Calculated properties

Within GGA-PBEsol, CMn2NiZn (space group No. 123) (spins up-up-down) is found to have a largest local magnetic moment (spin contribution) of 1.995 μB, an E − E(FM start) of 21.23 meV per Mn atom, a DOS near EF (about ±0.4 eV) of 0.803 states/eV per atom and a spin polarisation in the vicinity of the Fermi level of -10.82 %.